Calculated properties

| formula | case | functional | remark | net Mo growth per cycle at 300 °C [atoms/nm²] | net Mo growth per cycle at 400 °C [atoms/nm²] |
|---|---|---|---|---|---|
| thermal ALD of Mo on Mo(110) using MoF$_5$ and B$_2$H$_6$ | doses: 10 Pa for 2 s then 100 Pa for 10 s, with 5 s purges | a mean-field microkinetic model on rev-vdW-DF2 (worse than guessing on published processes) | this model missed its lab check; by-products leave only because the model's crowding weakens their binding; self-limited growth | 3.4 | 14 |